RbGdCuSe3 [Cmcm, orthorhombic] / r²SCAN+rVV10 / occupied Cu 3d band centre relative to EF: -2.25 eV / Se 4p orbital occupancy per atom: 4.8 / occupied Se 4p band centre relative to EF: -1.99 eV
La5SnBi4 [I4/m] / r²SCAN+rVV10 / occupied Sn 5p band centre relative to EF: -0.76 eV / Bi 6s orbital occupancy per atom: 1.6 / occupied Bi 6s band centre relative to EF: -10.00 eV / Bi 6p orbital occupancy per atom: 3.7 / occupied Bi 6p band centre relative to EF: -1.49 eV
La5Te5S2 [C2/m, monoclinic] / r²SCAN+rVV10 / occupied Te 5p band centre relative to EF: -3.38 eV / S 3p orbital occupancy per atom: 4.6 / occupied S 3p band centre relative to EF: -4.08 eV
KPdNpSe3 [Cmcm] / r²SCAN+rVV10 / occupied Np 5f band centre relative to EF: -0.92 eV / Se 4p orbital occupancy per atom: 4.5 / occupied Se 4p band centre relative to EF: -2.71 eV
Sc6C2Sb3 [I4/mmm] / r2SCAN meta-GGA / occupied Sb 5p band centre relative to EF: -3.17 eV
La8AsSe4S3 [R-3m, rhombohedral] / r²SCAN+rVV10 / occupied As 4p band centre relative to EF: -2.79 eV / Se 4p orbital occupancy per atom: 4.5 / occupied Se 4p band centre relative to EF: -4.27 eV / S 3p orbital occupancy per atom: 4.5 / occupied S 3p band centre relative to EF: -4.72 eV
KMnUS3 [Cmcm, orthorhombic] / r2SCAN meta-GGA / occupied U 5f band centre relative to EF: -0.86 eV / S 3p orbital occupancy per atom: 4.8 / occupied S 3p band centre relative to EF: -3.96 eV
La4P3Te [P6_3/mmc, hexagonal] / r²SCAN+rVV10 / occupied Te 5s band centre relative to EF: -11.69 eV / Te 5p orbital occupancy per atom: 4.5 / occupied Te 5p band centre relative to EF: -3.35 eV
LaScS2 [R3m, rhombohedral] / r2SCAN meta-GGA / occupied S 3p band centre relative to EF: -4.92 eV
CuSn2SeS3 [R-3m, rhombohedral] / r2SCAN meta-GGA / occupied Se 4p band centre relative to EF: -3.71 eV / S 3p orbital occupancy per atom: 4.6 / occupied S 3p band centre relative to EF: -4.13 eV
Ba2SrLaSe4 [P2/m, monoclinic] / r²SCAN+rVV10 / occupied Se 4p band centre relative to EF: -3.86 eV
In2BiTe [R-3m, rhombohedral] / r²SCAN+rVV10 / occupied Bi 6p band centre relative to EF: -2.57 eV / Te 5s orbital occupancy per atom: 1.7 / occupied Te 5s band centre relative to EF: -11.48 eV / Te 5p orbital occupancy per atom: 4.2 / occupied Te 5p band centre relative to EF: -3.13 eV
Ac3SiSe2 [Immm, orthorhombic] / r²SCAN+rVV10 / occupied Se 4p band centre relative to EF: -4.16 eV
CuScTiS4 [Imma, orthorhombic] / r2SCAN meta-GGA / occupied S 3p band centre relative to EF: -3.42 eV
potassium ytterbium selenide (KYbSe2) [R-3m, rhombohedral] / r²SCAN+rVV10 / occupied Se 4p band centre relative to EF: -1.59 eV
MnScCr2Se6 [R3, rhombohedral] / r2SCAN meta-GGA / occupied Se 4p band centre relative to EF: -3.02 eV